Simulation summary

formula & symmetry & case & theory & remark & result \\
\hline
(010)-oriented Li$_2$Rb$_3$I$_5$ surface & #71 & 6.1 Å film & HSE06 & - & electron affinity 1.66 eV \\
Rh4CuZnGa2 & P4/mmm & Pb substituting for Ga (site 2 of 2), 1 in 8 & PBEsol & - & average DOS within approximately ±0.4 eV of the Fermi level 0.613 states/eV per atom \\
ZnCdTe$_2$ & #156 & vanadium atom occupying a Zn lattice site, 1 in 9 & r2SCAN & doubtful: the run may have ended in a false, metastable or unconverged electronic or spin state & substitution energy E$_{sub}$ 0.94 eV \\
(110)-oriented Bi$_2$Ge$_2$O$_7$ surface & #12 & 5.7 Å film & PBEsol & - & VBM depth below vacuum 6.56 eV \\
AlIn$_6$P$_2$As$_5$ & #8 & neutral In-on-P antisite defect (InP) (next to 4 In), 42-atom cell & PBEsol & doubtful: the moment doesn't fit the electron count, so bands are partly filled on this k-mesh & M$_{tot}$ per cell 0.781 μB; highest spin moment of any atom 0.089 μB \\
(001)-oriented AuNbTi surface & #129 & 9.2 Å film & HSE06 & - & work function φ 4.43 eV \\
Sn$_2$ZnPt$_9$ & #123 & - & r2SCAN & - & average DOS within approximately ±0.4 eV of the Fermi level 0.528 states/eV per atom \\
Co$_3$MnLa$_2$As$_4$ & #115 & Ge atom occupying an As lattice site (GeAs) (site 2 of 3), 1 in 16 & r2SCAN+rVV10 & not the ground state; doubtful: it includes the strain energy of another functional's geometry & substitution energy E$_{sub}$ 0.31 eV \\
RuP & C2/m & - & HSE06 & - & calculated E$_g$ 0.00 eV \\
Mo$_6$W$_3$V$_2$Nb & #65 & - & PET-OMAD-S (machine-learned potential) & - & heat of formation -0.04 eV atom⁻¹ \\
HfP$_2$O$_6$F$_2$ & #164 & - & LDA & - & electron band mass 0.92 m_e \\
(010)-oriented Sn$_2$InAg$_3$ surface & #63 & 8.5 Å film & PET-MAD-S 1.6 (machine-learned potential) & - & specific surface energy 0.71 J/m^2 \\
Ga$_2$AuRh$_4$Fe & #123 & - & r2SCAN & doubtful: it relaxed to a cell whose proportions differ from the given one's by over 8% & mean atomic volume 14.1 Å^3/atom \\
ZnCd$_5$Te$_6$ & #6 & neutral Cd vacancy defect (VCd) (site 4 of 5), 24-atom cell, from the pure elements & optB88-vdW & - & E$_f$ 2.21 eV \\
Al$_4$CuCo$_3$ & #123 & - & LDA & - & average DOS within approximately ±0.4 eV of the Fermi level 0.421 states/eV per atom \\
WIrO$_5$ & #38 & neutral W-on-Ir antisite defect (WIr), 28-atom cell & r2SCAN & - & mean outward displacement of first-shell atoms from the defect site -0.022 Å; maximum displacement of a host atom from its unrelaxed position 0.098 Å \\